DFT results

ordered Sn0.5Ge0.5O2 in Cmmm, orthorhombic
functional: PW91
computed min. direct gap: 0.787 eV

InSc2BN4 in Cm, monoclinic, (010) surface plane, 8.6 Å film
functional: HSEsol
remark: doubtful: the cells may differ in a second way, such as a distortion that only some of them made, so their differences needn't come from the stated change
E_vac − E_CBM: 2.27 eV

PtPdSi2 in Pmn2_1, orthorhombic, (100) surface plane, 5.3 Å film
functional: DFT-PBE
density of states N(E) averaged over approximately EF ± 0.2 eV: 0.435 states/eV per atom

Y5Ir3 in P4/ncc, tetragonal, La atom occupying an Y lattice site (10-fold site), 1 in 20
functional: DFT-r2SCAN
density of states N(E) averaged over approximately EF ± 0.4 eV: 0.634 states/eV per atom

rock-salt ThN in Fm-3m, cubic, S atom occupying a N lattice site, 1 in 16
functional: DFT-r2SCAN
remark: doubtful
substitution energy: 0.09 eV

MoNbS2Se2 in P3m1, trigonal, neutral vacancy on the S sublattice (next to 3 Mo), 24-atom cell, from the pure elements
functional: PBEsol+D3(BJ)-ATM+SOC
remark: doubtful: it includes the strain energy of another functional's geometry
formation energy: 3.93 eV

Eu4Cl5F3 in P-43m
functional: DFT-PBE
maximum site-projected spin moment: 6.826 μB

TiWCu4 in F-43m, cubic
functional: DFT-PBE
length of lattice vector a: 6.842 Å